Q: What does PBE0-D3(BJ)//ωB97X-D3(BJ) give for the Cl-loss channel forming WBr₃⁻ in DEA to gaseous WClBr₃ (remark: not checked against measurements)?
A: The Eth (thermochemical, 0 K) is 1.88 eV.